Simulation summary

LAK on r²SCAN geometries run on amorphous-phase InGaZnO₄, O atom (bonded to 2 In and 1 Ga; 3.53 Å from the defect) at interstitial H (charge -1; as a hydroxyl; nearest metals Ga at 2.6 Å, Zn at 2.6 Å, Zn at 2.8 Å, In at 2.9 Å and In at 3.1 Å) (remark: such values missed their lab check; a learned potential made the glass; metals trap two of the electrons, and in HSE06 such forms are almost never as stable as charge +1) finished: nuclear quadrupole coupling constant C_Q of ¹⁷O = 5.14 MHz